Simulation summary

With r2SCAN with HSE06 band edges, we obtain for interstitial Li in B-Ta2O5 (C2/c) a transition level above valence band (+1/0) of 4.66 eV and a transition level below conduction band (+1/0) of 0.03 eV.

Calculations on a complex of a missing Hf atom and Nb incorporated on the Hf sublattice in baddeleyite-type HfO2 with r2SCAN (remark: the host may rearrange around Nb_Hf–v_Hf(+1); Nb_Hf–v_Hf can rearrange into a lower defect; the host may rearrange around v_Hf(0)) yield a binding energy (positive if they attract) (Nb_Hf(+1) + v_Hf(0) → Nb_Hf–v_Hf(+1)) of 0.35 eV.

Calculations on a (011)-oriented surface of monoclinic N6Zn (P2_1/c) (outermost layer N (out of 3 N), subsurface N, N, 2 N (out of 3 N) and N) with r2SCAN+rVV10 yield a filled surface states above valence top of 0.14 eV and a tensile surface stress averaged over directions of 0.2 N/m.

With r2SCAN, we obtain for a neutral missing O atom in orthorhombic GaGdO3 (Pnma) (4c position, (x, y, z) = (0.47, 0.25, 0.6), oxygen-rich environment) a unrelaxed formation energy of 5.92 eV and a change of net moment of 0.0 μB.